Computed values

K2BaCaNb2O8 [P-3m1, #164] by DFT (r2SCAN) → in-plane strain for the best match to a 4H-SiC(0001) substrate without symmetry breaking 1.8 %, smallest commensurate supercell area on 4H-SiC(0001) with strain ≤ 2% 33 Å², in-plane strain for the best simple match to a 4H-SiC(0001) substrate without symmetry breaking 1.8 %, strain ε of the best simple epitaxial fit to 4H-SiC(0001) 1.8 %
RbBeNbO4 [P31c, #159] by DFT (r2SCAN) → in-plane strain for the best match to a 4H-SiC(0001) substrate without symmetry breaking 0.6 %, smallest commensurate supercell area on 4H-SiC(0001) with strain ≤ 2% 25 Å², in-plane strain for the best simple match to a 4H-SiC(0001) substrate without symmetry breaking 0.6 %, strain ε of the best simple epitaxial fit to 4H-SiC(0001) 0.6 %
Rb3LuNb2O8 [P-3m1, #164] by DFT (r2SCAN) → in-plane strain for the best match to a 4H-SiC(0001) substrate without symmetry breaking 0.3 %, smallest commensurate supercell area on 4H-SiC(0001) with strain ≤ 2% 33 Å², in-plane strain for the best simple match to a 4H-SiC(0001) substrate without symmetry breaking 0.3 %, strain ε of the best simple epitaxial fit to 4H-SiC(0001) 0.3 %